DD-PBE0 on HSE06 geometries gives the C-Ta pair (C$_{\mathrm{O}}$–Ta$_{\mathrm{Hf}}$) in monoclinic hafnium oxide (P2$_{1}$/c, no. 14) (charge 0, spin 1/2, on the O site with 4 Hf at a mean 2.20 Å, about C1 symmetry, nucleus: Ta with 6 O at 1.96 to 2.26 Å and 1 C at 2.03 Å, part of the defect, 2.03 Å from the atom with the most spin) (remark: this charge is never the stable one) a spin density integrated over the atom's Voronoi cell of -0.008 electrons.
HSE gives the P-Sc pair (P$_{\mathrm{Si}}$–Sc$_{\mathrm{Si}}$) in 4H-silicon carbide (4H polytype, charge +1, spin 1/2, on the quasi-cubic site of Si and the quasi-cubic site of Si, about C1 symmetry, nucleus: Si with 4 C at 1.87 to 1.88 Å, 1.87 Å from the atom with the most spin) a spin density integrated over the atom's Voronoi cell of 0.001 electrons, a net s-electron spin within the atom's projector augmented-wave sphere of -0.003 electrons, a net p-electron spin within the atom's projector augmented-wave sphere of -0.006 electrons and an integrated d spin density inside the atomic PAW sphere of 0.008 electrons.